1. K3HfS3 (C2/m): r2SCAN+rVV10 field gradient Vzz (Hf) -14.3 ×10²¹ V/m², field gradient's asymmetry (Hf) 0.08, quadrupole coupling size (Hf) 1164 MHz, highest NQR line (Hf) 249 MHz
2. Sr2NiRuIn4 (Amm2): DFT-r2SCAN field gradient Vzz (Ni) 2.07 ×10²¹ V/m², field gradient's asymmetry (Ni) 0.79, quadrupole coupling size (Ni) 8.09 MHz, highest NQR line (Ni) 4.45 MHz, field gradient Vzz (Ru) -4.16 ×10²¹ V/m², field gradient's asymmetry (Ru) 0.64
3. NaTlCa2I6 (R3): r2SCAN+rVV10 field gradient Vzz (Na) 0.112 ×10²¹ V/m², field gradient's asymmetry (Na) 0.00, quadrupole coupling size (Na) 0.281 MHz, highest NQR line (Na) 0.141 MHz, field gradient Vzz (Tl) 4.99 ×10²¹ V/m², field gradient's asymmetry (Tl) 0.00
4. MnAl2Se2S2 (C2): DFT-r2SCAN field gradient Vzz (S) -7.26 ×10²¹ V/m², field gradient's asymmetry (S) 0.55, quadrupole coupling size (S) 12.2 MHz, highest NQR line (S) 6.39 MHz
5. TlPbCuBr4 (P21/m): r2SCAN+rVV10 field gradient Vzz (Tl) -8.04 ×10²¹ V/m², field gradient's asymmetry (Tl) 0.56, field gradient Vzz (Pb) 15.2 ×10²¹ V/m², field gradient's asymmetry (Pb) 0.66, field gradient Vzz (Cu) 1.15 ×10²¹ V/m², field gradient's asymmetry (Cu) 0.67
6. Y3Ni4Cu2 (C2/m): DFT-r2SCAN field gradient Vzz (Cu) 4.95 ×10²¹ V/m², field gradient's asymmetry (Cu) 0.48, quadrupole coupling size (Cu) 26.3 MHz, highest NQR line (Cu) 13.7 MHz
7. Ba3SiSe5 (Pnma): r2SCAN+rVV10 field gradient Vzz (Si) 0.31 ×10²¹ V/m², field gradient's asymmetry (Si) 0.79
8. Rb4PbGe3Br12 (Im-3m): r2SCAN+rVV10 field gradient Vzz (Rb) 0.57 ×10²¹ V/m², field gradient's asymmetry (Rb) 0.00, quadrupole coupling size (Rb) 1.84 MHz, highest NQR line (Rb) 0.919 MHz, field gradient Vzz (Pb) 0.00 ×10²¹ V/m², field gradient Vzz (Ge) -1.97 ×10²¹ V/m²